Computed values

crystal & case & theory & remark & silicon–hydrogen bond length in the adsorbate [Å] \\
\hline
SiH4 adsorbed on Ru/Si-terminated CsCl-type RuSi(110) precovered with 13.4 O per nm² & 0.97 nm² cell & rev-vdW-DF2 & the surface itself rearranges; the layer rearranges into a lower form than its reference; it may split as it lands; may include a further rebuilding of the surface & 1.49 \\